{"compound": "nitrided SiO₂/4H-SiC(112̄0)", "system": "interstitial H (charge +1; at the interface; nearest its centre are H at 0.0 Å, N at 1.0 Å and O at 2.3 Å) in a stack", "method": "PBEsol on HSE06 geometries", "remark": "atoms' shifts narrowly missed their lab check; one small model of the interface", "defect-induced initial-state C 1s core-level shift for one atom 3.6 Å from the defect center [eV]": 0.64}